With EAM (force field), we obtain for monoclinic Pd7Cu2 (C2/m) a lowest optical phonon frequency at Γ (imaginary shown as negative) of 102.8 cm⁻¹.
With PET-OMat-S (machine-learned potential), we obtain for monoclinic HgPbMn2Te4 (C2/m) a lowest optical phonon frequency at Γ (imaginary shown as negative) of 33.87 cm⁻¹.
Calculations on tetragonal Ti8Mn3Ag (P4/mmm) with PET-OMat-S (machine-learned potential) yield a lowest optical phonon frequency at Γ (imaginary shown as negative) of 31.18 cm⁻¹.
With HSE06, we obtain for tetragonal Ti2TaMoNi2 (P4mm) a lowest optical phonon frequency at Γ (imaginary shown as negative) of -43.71 cm⁻¹.
With MACE-MPA-0 (machine-learned potential), we obtain for cubic Mg3Zn3P4 (P-43m) a lowest optical phonon frequency at Γ (imaginary shown as negative) of -30.37 cm⁻¹.
With GAM, we obtain for tetragonal TiCuSiP (P4/nmm) a lowest optical phonon frequency at Γ (imaginary shown as negative) of 161.2 cm⁻¹.
With PBEsol, we obtain for tetragonal CoRh4Ni2Cu (P4mm) a lowest optical phonon frequency at Γ (imaginary shown as negative) of 75.80 cm⁻¹.
Calculations on NbNiAs (P-62m) with PBEsol yield a lowest optical phonon frequency at Γ (imaginary shown as negative) of 118.3 cm⁻¹.
Calculations on cubic TaMoNiAl (F-43m) with vdW-DF-C09 yield a lowest optical phonon frequency at Γ (imaginary shown as negative) of 171.1 cm⁻¹.
Calculations on cubic ZrFeCoGa (F-43m) with PET-OMat-S (machine-learned potential) yield a lowest optical phonon frequency at Γ (imaginary shown as negative) of 195.1 cm⁻¹.
Calculations on TiZrCr (Imma) with PBEsol yield a lowest optical phonon frequency at Γ (imaginary shown as negative) of -34.79 cm⁻¹.
With r2SCAN, we obtain for Nb2MnIr2NiAl2 (P-4m2) a lowest optical phonon frequency at Γ (imaginary shown as negative) of -37.70 cm⁻¹.